Computed values

a free-standing (010) film of 2 cation layers cut from polar orthorhombic (Pca21) Hf0.5Zr0.5O2, polar axis c, Hf and Zr in alternate planes, with 2 × (O replaced by 2 F) on each face per 27 Å² cell by r2SCAN+rVV10 (remark: not checked against measurements; it may have no barrier to the lower form; only metastable) -> surface stress along the cell's 5.06 Å edge (positive if tensile) -0.68 N/m, surface stress perpendicular to the cell's 5.06 Å edge (positive if tensile) 0.12 N/m, magnitude of the shear surface stress along the cell's 5.06 Å edge 0.10 N/m
the gas-phase reaction GaMe2(OSiH3) → GaMe(OSiH3) + Me by ωB97M-V//PBE0-D3(BJ) (remark: not checked against measurements) -> bond dissociation enthalpy at 298 K 314.1 kJ/mol, Gibbs energy of reaction at 298 K and 1 bar 270 kJ/mol, Gibbs energy of reaction at 500 K and 1 bar 238 kJ/mol, Gibbs energy of reaction at 700 K and 1 bar 207 kJ/mol
amorphous Al2O3 with 7.2 OH per nm², reaction C5H9O2* + H* → tBuCOOH at a full inhibitor layer of pivalic acid (bound by tBuCOOH + OH* → C5H9O2* + H2O; 3.6 per nm²), 1.11 nm² cell by r2SCAN+rVV10 (remark: one patch of a glass that a learned potential made; the slab has a lower form) -> Bader charge of the reacting Al atom at the transition state 2.59 e, Bader charge of the reacting H atom at the transition state 0.63 e
cubic HfIr₃ (space group Pm-3m), r2SCAN structure by r2SCAN -> product ρλ of resistivity and mean free path (constant mean free path) 8.45 ×10⁻¹⁶ Ω m²
monoclinic HfO2 (space group P21/c), Li on Hf's site, charge -3 by r2SCAN (remark: such values missed their lab check, which had only other elements; the frozen core may make Hf's shifts 10 to 20% too large) -> initial-state Hf 4f binding-energy shift from the perfect crystal (one atom 3.0 Å from the defect's centre) -0.86 eV, initial-state Hf 4f binding-energy shift from the perfect crystal (mean over 2 atoms 3.4 Å from the defect's centre) -0.80 eV, initial-state Hf 4f binding-energy shift from the perfect crystal (mean over 3 atoms 3.5 Å from the defect's centre) -0.68 eV
RP-type layered perovskite Sr₅Ti₄O₁₃, (001) film at +1% biaxial strain, space group Cmc21 by r2SCAN+rVV10 (remark: not checked against measurements; its symmetry isn't settled) -> strain energy relative to the stress-free cell 50.4 meV per formula unit, mean in-plane stress (positive if tensile) 2.8 GPa
Si–N bond cleavage by aqueous HF₂⁻ in the silicon nitride cluster model Si(NHSiH₃)₂(NH₂)-NH₂, 3 further explicit waters, etchant at 1 mol/L, associative path by ωB97M-V/C-PCM//B3LYP-D4 (remark: this method missed its lab check; ωB97M-V's Si-N barriers are far below those from measured etch rates) -> Gibbs energy barrier at 25 °C (largest rise from the reactants or any minimum reached first) 52.3 kJ/mol, log10 of the Eyring rate per bond in s⁻¹ (25 °C, 1 mol/L of etchant) 3.6
cubic copper (space group Fm-3m), free-standing 0.48 nm diameter [110] nanowire, 4 atoms per repeat, 300 K, current along the wire by r2SCAN (remark: not checked against measurements) -> ballistic conductance (Fermi level shifted by -0.2 eV) 2.98 G₀, ballistic conductance (Fermi level shifted by -0.1 eV) 3.00 G₀, ballistic conductance (Fermi level shifted by +0.1 eV) 3.00 G₀, ballistic conductance (Fermi level shifted by +0.2 eV) 3.02 G₀
Si–N bond cleavage by aqueous OH⁻ in the silicon nitride cluster model Si(OH)₃-NH₂, 3 further explicit waters, etchant at 1 mol/L, associative path by ωB97M-V/SMD//B3LYP-D4 (remark: this method missed its lab check; ωB97M-V's Si-N barriers are far below those from measured etch rates) -> gas-phase electronic part of the Gibbs energy barrier at 25 °C 76.9 kJ/mol, continuum solvation part of the Gibbs energy barrier at 25 °C -19.9 kJ/mol, zero-point part of the Gibbs energy barrier at 25 °C -8.2 kJ/mol, thermal enthalpy part of the Gibbs energy barrier at 25 °C 1.3 kJ/mol, entropic (-TΔS) part of the Gibbs energy barrier at 25 °C -3.4 kJ/mol
sinoite (disilicon dinitride oxide), F_O–V_Si pair, in its lowest form at each charge by r2SCAN (remark: not checked against measurements) -> relaxation volume (charge -1, Fermi level at the valence band top) 4.3 Å³, relaxation volume (charge -1, Fermi level at the conduction band bottom) -6.3 Å³
Cl atom transfer from adsorbed SiClN(CH₃)₂ to the Si-terminated NbSi₂(10-12) surface, leaving SiN(CH₃)₂* by harmonic transition-state theory on rev-vdW-DF2 (remark: this method missed its lab check on barriers) -> log10 of the forward rate constant in s⁻¹ (200 °C) 6.2, log10 of the forward rate constant in s⁻¹ (300 °C) 7.5, log10 of the forward rate constant in s⁻¹ (400 °C) 8.4, log10 of the backward rate constant in s⁻¹ (300 °C, per site at unit coverages) 3.2
amorphous SiO₂ surface with 4.1 OH groups per nm², band of the O-H stretch of hydrogen-bonded OH bonded to Si (the lower in wavenumber of 2 such; one mode per cell) at the reacting site before the step O-H* + O-SiH3* → (O)2SiH2* + H2 (earlier: SiH3(NiPr2) binds at O-H and loses NiPr2 as HNiPr2), 1.5 nm² cell by PBEsol (remark: one small patch, and a learned potential made the glass) -> mean length of the stretching bonds 0.999 Å